Simulation summary

r2SCAN predicts that V5Zr3Si in C2/m has a bulk modulus K of 107 GPa.